α-Al2O3 (R-3c, rhombohedral), Sn incorporated on the Al sublattice (SnAl), charge -1; r2SCAN (remark: such values missed their lab check, which had only other elements); initial-state Al 2p core-level shift (CLS) in binding energy vs. pristine bulk, mean over 3 atoms 2.9 Å from the defect centre: -0.41 eV; Al 2p binding energy shift relative to defect-free bulk in the initial-state approximation (single atom 3.0 Å from the defect centre): -0.53 eV; initial-state Al 2p core-level shift (CLS) in binding energy vs. pristine bulk, mean over 2 atoms 3.1 Å from the defect centre: -0.40 eV
initially bare Si(111), with adatoms and rest atoms (2×2), after adsorbing 11.7 H per nm², removal of one surface atom as SiH4(g), 1.53 nm² cell; RPBE//r2SCAN+rVV10 (remark: not checked against measurements; a rebuilt layer, which a real surface needn't reach; an upper bound); lowest removal energy found among the sites, with any ligands supplied by the surface: 2.07 eV
a-InGaZnO (In:Ga:Zn = 5:1:3), In atom (bonded to 5 O at 2.05 to 2.46 Å), defect-free, quenched sample 3; r2SCAN with semicore states (remark: such values missed their lab check, which had only other elements; a learned potential made the glass); quadrupole coupling constant C_Q of ¹¹⁵In: 243 MHz
AlCl3 on the clean rutile TiO2(110) surface, coverage 0.87 per nm², intact; ωB97M-V//r2SCAN+rVV10 (remark: not checked against measurements; depends on the slab's thickness); ΔE_ads relative to ½ Al2Cl6(g): -1.94 eV
polar orthorhombic (Pca21) ZrO2 with Ce on 6.25% of the cation sites, (001) film at 0% biaxial strain, one quasi-random Zr30Ce2O64 cell, uniform polarization reversal with the polar and spacer layers swapping roles; r2SCAN (remark: not checked against measurements); ferroelectric switching barrier: 32.8 meV per formula unit; ΔE(reversed − initial), same dopant site occupancy: 0.0 meV per formula unit; ½ΔP on switching, c-axis component: 48.7 μC/cm2
bond scission of adsorbed CF4 that gives CF3* and F* on iridium (211); rev-vdW-DF2 (remark: the barrier may be too low, as DFT didn't follow the whole path); r(C···F) of the scissile bond in the transition structure: 2.34 Å; ν_imag of the transition state (magnitude, slab frozen): 69 cm-1; net Bader charge of the adsorbate at the transition state: -0.45 e; ΔE_ZPE‡ for the forward reaction: -0.09 eV
reaction MoO2(acac)2(g) + 9 H2(g) → Mo(s) + 5 C2H4(g) + 6 H2O(g), acac: acetylacetonate; ωB97M-V with measured sublimation enthalpies (remark: this method missed its lab check); reaction enthalpy ΔH at T = 298 K: -0.25 eV
oxygen vacancy near the a-SiO2/a-InGaZnO4 interface, 4.3 Å into the amorphous SiO2 from interface 2, at a site bonded to 2 Si, Fermi level at the VBM of amorphous InGaZnO4, against O2 molecules; HSE06 (remark: one site in one model; not checked against measurements); E_f (q = 0): 5.31 eV
bare amorphous HfO2, reaction MoCl5 → MoCl4* + Cl* at a full inhibitor layer of butanethiol (bound by BuSH → C4H9S* + H*; 0.8 per nm²), 1.19 nm² cell, gas at 10 Pa; transition-state theory on HSE06-D3(BJ)//r2SCAN+rVV10 (remark: not checked against measurements; from a constrained structure, not a true saddle; its electronic state is in doubt; one patch of a glass that a learned potential made; the product can fall back, so it assumes a further step that takes 1 s; with estimated vibrations); common logarithm of the net per-site reaction rate in s⁻¹ at 250 °C, competition from other reactions ignored: 3.4; common logarithm of the net per-site reaction rate in s⁻¹ at 400 °C, competition from other reactions ignored: 2.7; common logarithm of the net per-site reaction rate in s⁻¹ at 550 °C, competition from other reactions ignored: 2.2
the reaction SiH2N(CH3)2* → SiHN(CH3)2* + H* on Si-terminated IrSi(011) (axes b < a < c); harmonic transition-state theory on rev-vdW-DF2 (remark: this method missed its lab check on barriers); log10(k1/s⁻¹), forward step, T = 200 °C: 7.8; log10(k1/s⁻¹), forward step, T = 300 °C: 8.8; log10(k1/s⁻¹), forward step, T = 400 °C: 9.4; log10 of the backward rate constant in site⁻¹ s⁻¹ at 300 °C and unit coverages: 6.7
an O vacancy near the interface of Al2O3 on GaN(0001), 4.7 Å into the amorphous Al2O3 from interface 2, the N face, (000-1), of GaN against Al2O3, at a site bonded to 3 Al; TASK (remark: one site in one model; includes a wider rearrangement of the stack; a lower structure may be missing; the same calculation in HSE06 missed its lab check); disproportionation energy U_eff for 2 D^q → D^(q+1) + D^(q−1), q = +1: 0.37 eV
the gas-phase dissociative ionization e⁻ + Ir(EtCp)(CO)2 → Ir(EtCp)(CO) + CO⁺ + 2 e⁻; r2SCAN-D4//ωB97X-D3(BJ) (remark: not checked against measurements; a ground state's spin is unsure); thermochemical threshold at 0 K: 16.93 eV
interstitial Ga in organosilicate glass (SiCOH) where methyl groups number one-third of the Si atoms, mean over cells' lowest sites; r2SCAN (remark: not checked against measurements; the glass is a bond-switching model); trap level Et − Ev (0/+): 4.37 eV
gas-phase reaction SEt → S + Et; PBE0-D3(BJ); interatomic distance from sulfur to the carbon atom of the leaving ligand in the reactant: 1.788 Å; total Wiberg-Mayer bond order to the dissociating ligand: 1.07; k_rel (relaxed force constant) of the bond undergoing dissociation: 298 N/m; q_Bader(leaving ligand) in the reactant: 0.05 e; vertical electronic dissociation energy (unrelaxed fragments): 347 kJ/mol
vacancy-compensated In-doped Pca2₁ ZrO2, In on 6.25% of cation sites and vacancies on 1.56% of O sites, (111) film at 0% biaxial strain, one quasi-random Zr30In2O63 cell; LDA (remark: not checked against measurements); lattice parameter a: 5.220 Å; cell length b: 5.024 Å; lattice constant c: 5.045 Å
Mg-substituted InAs (F-43m, In-site dopant fraction 6.25%, dopant concentration 1.1×10²¹ cm⁻³), periodic array of neutral dopants, at the undoped r2SCAN+rVV10 lattice, no spin-orbit coupling; HSE06 on r2SCAN geometries (remark: this method missed its lab check); calculated energy gap change due to doping, between the band edges of host character: 0.126 eV
gaseous Rh(acnac)3, acnac: 4-methylamino-3-penten-2-onato; ωB97M-V//PBE0-D3(BJ); spin multiplicity 2S+1 of the electronic ground state: 1
wurtzite AlN, Sb incorporated on the N sublattice (SbN), charge 0, atom: Al with 3 N at 1.87 Å and 1 Sb at 2.36 Å, 2.4 Å from the defect; HSE06 ΔSCF on r2SCAN geometries (remark: such values missed their lab check, which had only other elements); EB(Al 2p) − EB(Al 2p, perfect crystal): -0.57 eV
saddle point for the gas-phase SiCl4 + HCOOH → SiCl3OCHO + HCl protonolysis reaction, singlet path; ωB97X-D3(BJ); H···Cl separation in the nascent bond: 1.62 Å; Mayer's bond order for the nascent hydrogen-chlorine bond: 0.45
gaseous SnCl3(NCO)⁻, doublet, anion of: trichloro(isocyanato)tin; ωB97X-D3(BJ); ZPE: 0.431 eV; lowest harmonic vibrational wavenumber: 24 cm-1; max. harmonic vib. freq.: 2305 cm-1
gas-phase dissociation TiCpMe⁻ → TiMe + Cp⁻; ωB97M-V//ωB97X-D3(BJ) (remark: not checked against measurements; a ground state's spin is unsure; more diffuse functions might bind the anion more); fragmentation energy at 0 K: 2.68 eV
vacancy-compensated Sr-doped Pca2₁ HfO2, Sr on 3.12% of cation sites and vacancies on 1.56% of O sites, stress-free, one quasi-random Hf31SrO63 cell, uniform polarization reversal through the tetragonal structure; r2SCAN+rVV10 (remark: not checked against measurements); ferroelectric switching barrier: 75.8 meV per formula unit; ΔE(reversed − initial), same dopant site occupancy: 30.1 meV per formula unit; ½ΔP on switching, c-axis component: 49.3 μC/cm2
a-InGaZnO (In:Ga:Zn = 4:2:3), Zn atom (bonded to 4 O; 3.96 Å from the defect) at an O vacancy holding one H (charge +1; as H on metal; the missing O was bonded to 2 In and 2 Ga; nearest metals Ga at 1.8 Å, Ga at 2.1 Å, In at 2.5 Å, In at 2.5 Å and Zn at 3.2 Å); r2SCAN (remark: not checked against measurements; a learned potential made the glass; without the cell's charged background, about 0.2 eV higher per unit of positive charge; with the core hole its sign may differ); Zn 1s binding energy shift without final-state effects, relative to the Zn average in the defect-free film: 0.11 eV; initial-state Zn 1s core-level binding energy shift relative to the same atom in the defect-free structure: 0.29 eV
a-InGaZnO4 model prepared by cooling at 270 K/ps, In atom (bonded to 6 O at 2.11 to 2.39 Å), defect-free, quenched sample 3; LAK on r2SCAN geometries (remark: such values missed their lab check, which had only other elements; a learned potential made the glass); quadrupole coupling constant C_Q of ¹¹⁵In: -225 MHz
gas-phase dissociation GeMe3(NH2) → GeMe3 + NH2; B2GP-PLYP-D3(BJ)//ωB97X-D3(BJ) (remark: not checked against measurements); 0 K bond dissociation energy: 3.78 eV
cyclo-CH2CH2CH2CHCH_ads at the Ru(0001) surface; rev-vdW-DF2; d_min(C–Ru), adsorbate C to surface Ru: 2.19 Å; d_min(H–Ru), adsorbate H to surface Ru: 1.91 Å; adsorbate C–H bond length: 1.16 Å; max. C-C bond length (adsorbate): 1.54 Å
aluminum–chromium neutral-atom pair in isolation, lowest electronic state found, spin-unrestricted; scalar-relativistic r2SCAN; expectation value of the total spin-squared operator S² at r = 0.45 Å: 0.76; expectation value of the total spin-squared operator S² at r = 0.5 Å: 0.76; expectation value of the total spin-squared operator S² at r = 0.6 Å: 0.76; expectation value of the total spin-squared operator S² at r = 0.7 Å: 1.03; expectation value of the total spin-squared operator S² at r = 0.8 Å: 1.56; expectation value of the total spin-squared operator S² at r = 0.9 Å: 3.78
a free-standing (0001) film of 4 cation layers cut from wurtzite (P63mc) GaN, 2×2 cell, with 3 × (OH⁻ added on the positive face and H⁺ added on the negative face) per 35 Å² cell; r2SCAN+rVV10 (remark: not checked against measurements); average cation Bader charge in cation layer 1 (counted from the positive polar surface): 1.74 e; average cation Bader charge in cation layer 2 (counted from the positive polar surface): 1.66 e; average cation Bader charge in cation layer 3 (counted from the positive polar surface): 1.62 e; average cation Bader charge in cation layer 4 (counted from the positive polar surface): 1.63 e
bare monoclinic ZrO2(-111), Mo atom (bonded to 2 O and 2 Cl, and to 2 O of the surface) of intact adsorbed MoO2Cl2, coverage 0.75 per nm²; PBEsol ΔSCF on r2SCAN+rVV10 geometries (remark: its lab check passed, but had no case like this; its calibration, in a metal, may not carry over; at best metastable, as a reacted form is lower; less sure, as electrons probably drifted into a level that the hole pulls down; functionals disagree widely; less sure for a transition metal in a compound); Mo 3d5/2 binding energy (referenced to the vacuum level of the adsorbate-free surface, calibrated to one measured line): 236.88 eV
α-cristobalite SiO2(101) surface with 4.9 NH2/nm², band of the N-H stretch of NH bonded to Hf and Si (one mode per cell) at the reacting site after the step N-H* + Hf(NEtMe)4 → N-Hf(NEtMe)3* + HNEtMe, 1.6 nm² cell; PBEsol (remark: one of several forms of this termination; the product may have lower forms); mean internuclear distance r of the bonds taking part in the stretch: 1.029 Å
solute P atom at the [001] symmetric tilt CSL boundary Σ17(410) in fcc Cu, substituting on the most compressed Cu site, one solute atom per 0.79 nm²; r2SCAN (remark: this method missed its lab check); dopant or impurity segregation energy, bulk Cu substitutional site as zero (negative if trapped): -0.72 eV
solid C8H12GeO8 (SMILES CC(=O)[O][Ge]([O]C(C)=O)([O]C(C)=O)[O]C(C)=O), molecular crystal, space group P-421c, 2 formula units per primitive cell, hypothetical packing copied from the Si analogue; PBE0-D4//rev-vdW-DF2 (remark: the same calculation in rev-vdW-DF2 missed its lab check on differences between like compounds); E_sub (no ZPE or thermal corrections): 121.2 kJ/mol; sublimation enthalpy ΔH_sub at 298 K: 115.5 kJ/mol; van der Waals (D4) contribution to the static-lattice sublimation energy: 93.9 kJ/mol